Computed values

According to r2SCAN, Ga2PSb (No. 25) has an energy per atom referenced to the P-4m2-ordered phase with 33% unlike pairs of -0.035 meV atom⁻¹.